Within LAK on r²SCAN geometries, a Ga atom (bonded to 4 O; 3.69 Å from the defect) at interstitial H (charge -1; as a hydroxyl; nearest metals Ga at 2.5 Å, Ga at 2.7 Å, In at 2.8 Å, Ga at 3.2 Å and Zn at 3.2 Å) in InGaZnO4 in the amorphous state (remark: such values missed their lab check; a learned potential made the glass; it may ionize in a larger cell; metals trap two of the electrons, and in HSE06 such forms are almost never as stable as charge +1; includes a lasting rearrangement of the glass) is found to have a nuclear quadrupole coupling constant C_Q of ⁷¹Ga of 12.8 MHz.